DFT results

LDA predicts that Li3GaI4 (I4/mmm) has a V/N of 26.8 Å³/atom.
PET-MAD-S 1.6 (machine-learned potential) gives Sc6As3TeSe2 (No. 12) a Hill shear modulus of 49.83 GPa, a Hill-averaged Young's modulus of 123.1 GPa, a highest Gamma-point phonon wavenumber of the calculated cell of 269.3 cm⁻¹, a mixing energy relative to Sc2AsSe and Sc2AsTe in the R-3m structure of 10.74 meV per atom, a VRH Poisson's ratio of 0.235 and an isotropic aggregate VP of 5.330 km/s.
PBEsol gives LaRuRhAs2 (I-4m2) an E_form of -0.86 eV/atom.
HSE06 gives CrSe2 (No. 205) a magnetization M of 0.69 μ_B/atom.
PBEsol predicts that Sc2PSe (No. 123) has an electronic density of states near the Fermi level (within about 0.2 eV) of 0.369 states/eV per atom, an average Fermi velocity of 6.600 10⁵ m/s, a Hill shear modulus of 64.17 GPa, a Hill-averaged Young's modulus of 158.5 GPa, a stiffness matrix element C11 of 179.1 GPa and a stiffness matrix element C12 of 90.16 GPa.
HSE06 gives AgCuCdGeSe4 (I-4) a hole eff. mass (directional harmonic avg.) of 0.240 m_0.
LDA predicts that Co4FeRu3 (No. 229) has a magnetization M of 1.09 μ_B/atom.
r2SCAN0+SOC predicts that Cd4S2SeTe (No. 160) (+1.5% uniaxial strain along [1-100]) has a calculated direct gap Eg,dir of 1.361 eV, a strain energy of 0.976 meV per atom and a uniaxial stress (tension positive) of 0.751 GPa.
r2SCAN predicts that BaN6 (No. 70) (on the lattice of CaN6) (remark: without LO-TO splitting) has an ω_max(Γ) of 2268 cm⁻¹.
r2SCAN predicts that AuZnGe (F-43m) has an a-axis length of 6.076 Å, a ρ of 9.917 g/cm^3 and an average distance from each atom to its closest neighbor of 2.631 Å.
SevenNet-l3i5 (machine-learned potential) predicts that GdTeSe2O (No. 129) has a V/N of 22.9 Å³/atom.
HSE12s predicts that AlNi2Cu3 (No. 191) (remark: without LO-TO splitting) has an ω_max(Γ) of 392 cm⁻¹.
PBEsol predicts that In2Al (No. 123) (remark: doubtful) has an average Fermi velocity of 9.954 10⁵ m/s.
HSE06 predicts that CsAt (No. 221) has a calculated Eg of 3.73 eV.
PET-OMAD-S (machine-learned potential) gives In2Ga3As4Sb (No. 160) (-2% biaxial strain in the (0001) plane) (remark: without LO-TO splitting) an ω_max(Γ) of 253 cm⁻¹.
r2SCAN+rVV10 gives BeS (No. 164) a V/N of 15.8 Å³/atom.